DFT results

* adsorbate-free buckled-dimer Si(100)-p(2×2) surface, one impact of a neutral 25 eV Xe atom, 0° off normal, aimed 0.1 Å from the uppermost Si, initial line of flight 0.10 Å from top Si and 1.82 Å from Si at depth 1.4 Å, T_sub = 0 K: PBEsol molecular dynamics (remark: not checked against measurements; one trajectory, not a mean) post-relaxation number of broken bonds between the remaining slab atoms 12, number of bonds formed anew between the slab's remaining atoms, relaxed structure 19
* reconstructed variant of F-bearing amorphous SiO₂, one impact of a neutral 25 eV Kr atom, at normal incidence onto a 0 K slab, aimed 0.1 Å from the highest Si, flight line 0.89 Å from F (height 0.8 Å above the top) and 0.10 Å from Si (depth 0.4 Å below the top): r2SCAN molecular dynamics (remark: not checked against measurements; one trajectory, not a mean; a learned potential made the glass) post-relaxation number of broken bonds between the remaining slab atoms 1, number of bonds formed anew between the slab's remaining atoms, relaxed structure 2
* β-phase Si₃N₄(0001) with F at 6.0 per nm² and NH at 6.0 per nm², one impact of a neutral 25 eV Ar atom, at normal incidence onto a 0 K slab, aimed 0.1 Å from the highest Si, flight line 0.93 Å from F (height 1.1 Å above the top) and 0.10 Å from Si (depth 0.1 Å below the top): r2SCAN molecular dynamics (remark: not checked against measurements; one trajectory, not a mean) residual broken-bond count in the slab 0.00